- Pd3Fe8Mn in Pmmm, orthorhombic: LDA (remark: doubtful: it includes the strain energy of another functional's geometry) formation energy 0.21 eV per atom
- Ta2PdSb3 in P-4m2: BLYP formation energy 0.08 eV per atom
- Sn2PbS3 in P-3m1, trigonal: SCAN (remark: doubtful: it includes the strain energy of another functional's geometry) formation energy -0.46 eV per atom
- TiCuN2 in Pnma, orthorhombic: rSCAN (remark: doubtful: it includes the strain energy of another functional's geometry) formation energy -0.77 eV per atom
- HgCu2Sc3 in P4/mmm, tetragonal: HSE06 formation energy -0.38 eV per atom
- PdFe3 in P2/m, monoclinic: PET-OMat-S (machine-learned potential) formation energy 0.06 eV per atom
- Ta2TiS2Se4 in P3m1, trigonal: rev-vdW-DF2 formation energy -0.97 eV per atom
- W4AuGeC2 in P-6m2: SevenNet-0 (machine-learned potential) formation energy 0.02 eV per atom
- GaAlZn8Ti10 in I4/mmm, tetragonal: r2SCAN formation energy -0.28 eV per atom
- V2Mn3Al in Cmmm: rVV10 (remark: doubtful: it includes the strain energy of another functional's geometry) formation energy -0.23 eV per atom
- SnSi3O8 in C2, monoclinic: r2SCAN formation energy -2.64 eV per atom
- PtCoSi in P4/nmm, tetragonal: PET-OMat-S (machine-learned potential) formation energy -0.55 eV per atom